DFT results

| Formula | Symmetry | Case | Functional | Result |
|---|---|---|---|---|
| HfWS2Te2 | P-6m2 | - | LDA | atomic volume 22.0 Å^3/atom |
| CaF2-type cobalt disilicide | - | ε_biax = +1% in the (110) plane | LDA | theoretical E_g 0.00 eV |
| CaYAu2Li2 | Cm | - | PET-MAD-S 1.6 (machine-learned potential) | atomic volume 21.2 Å^3/atom |
| monoclinic AgNi4 | #12 | - | BEEF-vdW | DOS near E_F (about ±0.4 eV) 1.394 states/eV per atom; spin polarization ratio near the Fermi energy -68.57 %; largest local magnetic moment (spin contribution) 0.684 μB |
| orthorhombic ZnY2Si2 | #71 | - | HSE12s | DOS near E_F (about ±0.2 eV) 0.555 states/eV per atom |
| monoclinic PtPdNa4Se4 | #8 | - | r2SCAN | CBM effective mass 0.66 m_0 |
| rhombohedral Nb2WV2 | #166 | - | PBEsol | DOS near E_F (about ±0.2 eV) 1.256 states/eV per atom; Hill shear modulus 41.10 GPa; Young's modulus (Voigt–Reuss–Hill average) 115.8 GPa; elastic constant C11 259.8 GPa; elastic constant C12 182.8 GPa; elastic constant C13 188.6 GPa |
| rhombohedral ordered Ga0.6Al0.4As0.8Sb0.2 | #160 | constrained to the Ga3Al2P4Sb lattice | r2SCAN+D3(BJ) | theoretical min. direct gap 0.699 eV |